| Crystal | Space group | Method | Remark | Result |
|---|---|---|---|---|
| RbCuAu$_2$S$_2$ | C2/m | r²SCAN+rVV10 | - | elastic tensor component C$_{46}$ 3.9 GPa |
| Mn$_8$Si | Fmm2 | r²SCAN | - | elastic tensor component C$_{44}$ 94.7 GPa; elastic tensor component C$_{55}$ 98.7 GPa; elastic tensor component C$_{66}$ 99.8 GPa |
| La$_3$Co$_2$Si$_2$N$_3$ | I4/mmm | r²SCAN | - | elastic tensor component C$_{11}$ 238 GPa; elastic tensor component C$_{12}$ 104 GPa; elastic tensor component C$_{13}$ 95.7 GPa; elastic tensor component C$_{33}$ 300 GPa; elastic tensor component C$_{44}$ 78.2 GPa; elastic tensor component C$_{66}$ 92.6 GPa |
| Nd$_2$MgNi$_2$ | P4/mbm | r²SCAN | - | elastic tensor component C$_{11}$ 82.8 GPa; elastic tensor component C$_{12}$ 54.3 GPa; elastic tensor component C$_{13}$ 54.2 GPa; elastic tensor component C$_{33}$ 92.7 GPa; elastic tensor component C$_{44}$ 35.0 GPa; elastic tensor component C$_{66}$ 33.8 GPa |
| Hf$_2$Nb$_2$C$_3$ | C2/m | r²SCAN | - | elastic tensor component C$_{44}$ 153 GPa; elastic tensor component C$_{55}$ 129 GPa; elastic tensor component C$_{66}$ 169 GPa; elastic tensor component C$_{15}$ 36.5 GPa; elastic tensor component C$_{25}$ -9.2 GPa; elastic tensor component C$_{35}$ 21.6 GPa |
| Ba$_5$Pd$_2$Ga | I4/mcm | r²SCAN | - | elastic tensor component C$_{11}$ 33.6 GPa; elastic tensor component C$_{12}$ 21.7 GPa; elastic tensor component C$_{13}$ 15.9 GPa; elastic tensor component C$_{33}$ 34.9 GPa; elastic tensor component C$_{44}$ 11.4 GPa; elastic tensor component C$_{66}$ 9.1 GPa |
| La$_2$GeSb | Cmcm | r²SCAN+rVV10 | - | elastic tensor component C$_{44}$ 16.4 GPa; elastic tensor component C$_{55}$ 73.2 GPa; elastic tensor component C$_{66}$ 24.9 GPa |
| Y4FeGa | P-1 | r²SCAN | - | elastic tensor component C$_{11}$ 73.7 GPa; elastic tensor component C$_{12}$ 34.8 GPa; elastic tensor component C$_{13}$ 28.0 GPa; elastic tensor component C$_{22}$ 75.0 GPa; elastic tensor component C$_{23}$ 42.3 GPa; elastic tensor component C$_{33}$ 77.7 GPa |
| Rh$_2$Ge$_3$ | C2/m | r²SCAN | - | elastic tensor component C$_{46}$ -18.0 GPa |
| SrMgGa$_2$Si | Imm2 | r²SCAN | - | elastic tensor component C$_{11}$ 106 GPa; elastic tensor component C$_{12}$ 34.2 GPa; elastic tensor component C$_{13}$ 32.3 GPa; elastic tensor component C$_{22}$ 82.3 GPa; elastic tensor component C$_{23}$ 34.4 GPa; elastic tensor component C$_{33}$ 104 GPa |
| MgPdAgAu | F-43m | r²SCAN | elastically unstable | elastic tensor component C$_{11}$ 102 GPa; elastic tensor component C$_{12}$ 124 GPa; elastic tensor component C$_{44}$ 58.2 GPa |
| Ta$_4$BS$_5$ | C2/m | r²SCAN | - | elastic tensor component C$_{11}$ 175 GPa; elastic tensor component C$_{12}$ 30.6 GPa; elastic tensor component C$_{13}$ 26.6 GPa; elastic tensor component C$_{22}$ 263 GPa; elastic tensor component C$_{23}$ 65.2 GPa; elastic tensor component C$_{33}$ 182 GPa |
| RuIrGe$_2$ | Pmc2$_1$ | r²SCAN | - | elastic tensor component C$_{11}$ 272 GPa; elastic tensor component C$_{12}$ 119 GPa; elastic tensor component C$_{13}$ 146 GPa; elastic tensor component C$_{22}$ 345 GPa; elastic tensor component C$_{23}$ 193 GPa; elastic tensor component C$_{33}$ 365 GPa |
| C$_{26}$H$_{24}$N$_2$NiO$_2$S$_4$ | P$\bar{1}$ | r²SCAN+rVV10 | - | elastic tensor component C$_{45}$ 1.0 GPa; elastic tensor component C$_{46}$ 0.7 GPa; elastic tensor component C$_{56}$ -2.2 GPa |
| LiTiO$_2$ | Fddd | r²SCAN+U | - | elastic tensor component C$_{44}$ 95.5 GPa; elastic tensor component C$_{55}$ 71.4 GPa; elastic tensor component C$_{66}$ 66.6 GPa |
| CuP$_{15}$ | P$\bar{1}$ | r²SCAN+rVV10 | - | elastic tensor component C$_{24}$ 11.5 GPa; elastic tensor component C$_{25}$ -4.4 GPa; elastic tensor component C$_{26}$ 38.0 GPa; elastic tensor component C$_{34}$ -2.6 GPa; elastic tensor component C$_{35}$ -3.5 GPa; elastic tensor component C$_{36}$ 6.2 GPa |